First-principles data

Crystal & Space group & Case & Method & Remark & Result \\
\hline
beta-Ga2O3 & C2/m, #12 & (S_O + Be_Ga) complex, charge +1, on the Ga site with 4 O at 1.84 to 1.87 Å and the O site with 3 Ga at 1.84 to 1.94 Å, atom: S with 1 O at 1.71 Å, 1 Be at 2.14 Å and 2 Ga at 2.34 to 2.61 Å, part of the defect & HSE06 ΔSCF on r2SCAN geometries & such values missed their lab check, which had only other elements & core-level S 2p binding-energy shift (relative to S on O's site at charge 0) 2.30 eV \\
amorphous Al2O3 on monolayer MoS2 & - & S atom (bonded to 3 Mo at 2.35 to 2.36 Å; 3.1 Å from the defect's centre; 1.5 Å into the monolayer MoS2 from the other interface) at an S vacancy (charge 0; 1.6 Å into the monolayer MoS2 from the interface) in a stack & r2SCAN ΔSCF on HSE06+D3(BJ) geometries & atoms' shifts narrowly missed their lab check; one small model of the interface & core-level S 2p binding-energy shift (relative to the same atom without the defect) -0.03 eV \\
2H-AlN & - & (S_N + Ga_Al) complex, charge -1, atom: S with 3 Al at 2.21 to 2.24 Å and 1 Ga at 2.44 Å, part of the defect & PBEsol ΔSCF on r2SCAN geometries & such values missed their lab check, which had only other elements & core-level S 2p binding-energy shift (relative to S on N's site at charge +1) -1.18 eV \\
molybdenite (MoS2) & P63/mmc, #194 & (H_i + Ti_Mo) complex, 2H polytype, at the measured lattice, charge -1, atom: S with 1 H at 1.36 Å, 2 Mo at 2.38 Å and 1 Ti at 2.39 Å, 1.4 Å from the defect & PBEsol ΔSCF on r2SCAN geometries & such values missed their lab check, which had only other elements & core-level S 2p binding-energy shift (relative to the perfect crystal) 0.85 eV \\
diamond-cubic Ge & Fd-3m & S on Ge's site next to S on Ge's site, at the measured lattice, charge +2, atom: S with 3 Ge at 2.38 to 2.39 Å, part of the defect & HSE06 ΔSCF on r2SCAN geometries & such values missed their lab check, which had only other elements; one k-point can split like atoms by about 0.3 eV & core-level S 2p binding-energy shift (relative to S on Ge's site at charge 0) 0.55 eV \\
zinc-blende SZn & - & (H_i + Al_Zn) complex, charge 0, atom: S with 1 Al at 2.32 Å and 3 Zn at 2.34 to 2.37 Å, 2.3 Å from the defect & PBEsol ΔSCF on r2SCAN geometries & such values missed their lab check, which had only other elements & core-level S 2p binding-energy shift (relative to the perfect crystal) 0.04 eV \\
diamond cubic Si & Fd-3m & S on Si's site next to interstitial Ni, charge 0, atom: S with 1 Ni at 2.17 Å and 3 Si at 2.22 to 2.37 Å, part of the defect & r2SCAN ΔSCF & such values missed their lab check, which had only other elements; one k-point can split like atoms by about 0.3 eV; less sure, as charge may have moved towards the hole & core-level S 2p binding-energy shift (relative to S on Si's site at charge 0) -0.18 eV; final-state (screening) part of the S 2p shift (relative to S on Si's site at charge 0) 0.16 eV \\
CuAu-I ordered As2GaIn & - & (H_i + S_As) complex, In and Ga in alternate (001) planes (the real alloy is mostly random), charge 0, atom: S with 1 Ga at 2.36 Å and 2 In at 2.57 Å, part of the defect & PBEsol ΔSCF on r2SCAN geometries & such values missed their lab check, which had only other elements; one k-point can split like atoms by about 0.3 eV & core-level S 2p binding-energy shift (relative to S on As's site at charge +1) -0.67 eV \\